First-principles data

When Si solute at the Σ17 (530)[001] symmetrical tilt GB in bcc W (A = 0.88 nm² per solute) is calculated with r2SCAN meta-GGA (remark: this method missed its lab check), the segregation energy from a substitutional site in bulk W (negative if bound) (most stable site) is -1.32 eV.